First-principles data

Within PET-OMat-S (machine-learned potential), Ba₂IrO₄ (space group I4/mmm, tetragonal) ((001) biaxial strain, ε = +2%) is found to have a ΔE vs. the undeformed cell of 7.908 meV atom⁻¹ and a half-trace of the in-plane stress tensor (compression negative) of 3.707 GPa.

Au₄Ag (space group I4/m, tetragonal) was studied in EAM (force field), where its lowest optical-branch frequency at the BZ center (negative for an imaginary mode) equals 74.43 1/cm.

Co2Sn3 (space group P63/mmc) was studied in SCAN, where its DOS within ~0.2 eV of E_F equals 0.682 states/eV per atom.

Within SCAN, Hf2InSi2 (space group Immm) (remark: doubtful: it includes the strain energy of another functional's geometry) is found to have a ΔE_f of -0.40 eV/atom.